HISS run on Cu8P [No. 139], (1 0 0) slab, 7.6 Å thick film (remark: doubtful: it includes the strain energy of another functional's geometry) finished: surface energy σ = 1.3 J/m²
rev-vdW-DF2 run on Ga4Ge4TeS3 [Pm] finished: volume per atom = 24 Å^3/atom
r²SCAN run on Cu10Hg4AlGa [Cmmm] finished: near-Fermi-level density of states (DOS, window half-width ≈ 0.4 eV) = 0.234 states/eV per atom
PBEsol run on Ba2MgIrO6 [No. 225], Sr_Mg defect, on 1 of 4 sublattice sites (remark: not the ground state; doubtful: the cells may be in different spin or electronic states, so their differences needn't come from the stated change) finished: net spin magnetisation per cell = 0.001 Bohr magnetons
HSE06 run on PdGeS3 [Cmc21], sheet, 2 layers finished: calculated band-gap energy = 1.8 eV
BEEF-vdW run on SrAsH [P21/m] finished: hole effective mass mh* harmonically averaged over directions = 0.274 m_0
r²SCAN run on HfCuSn [No. 139], Sb_Sn defect, on 1 of 10 sublattice sites finished: a-axis length = 4.010 Å, unit-cell edge length c = 13.93 Å, ⟨d⟩ from the doped site to its 9 NNs = 2.800 Å, change in cell volume per atom = -0.066 %
mTASK run on Sr2H2BrI [No. 99], Br_i^0 defect, 24-atom simulation cell finished: calculated ε(lowest unoccupied) − ε(highest occupied) = 2.870 eV
HSE06 run on Ag2MoBr6 [R-3], sheet, 1 layer (remark: doubtful) finished: electron affinity (EA) = 6.5 eV
PBEsol+D3(BJ) run on NaBeP [No. 129], (1 0 1) slab, 13.0 Å thick film finished: surface energy σ = 1.3 J/m²
r2SCAN+D3(BJ) run on VPO5, neutral antisite vanadium on the phosphorus sublattice in a sheet, 28-atom simulation cell finished: ionization potential (IP) = 8.1 eV
HSE03+SOC run on YZrBi [No. 139], (1 0 0) slab, 6.4 Å thick film (remark: doubtful: it includes the strain energy of another functional's geometry) finished: surface energy σ = 1.3 J/m²
r²SCAN run on Sc5CoGa4 [P4/mmm] finished: calculated band-gap energy = 0.0 eV
PBEsol run on Mg2NiSi [P63/mmc], (11-20) surface, 4.1 Å film finished: calculated band-gap energy = 0.0 eV
LDA run on MgCdZnSe3 [No. 156] finished: average electron effective mass = 0.09 m_0
SOGGA run on sphalerite ZnTe finished: calculated largest gap near EF = 1.157 eV, calculated ε(lowest unoccupied) − ε(highest occupied) = 1.157 eV; vs expt.: band gap = 2.26 eV (bulk)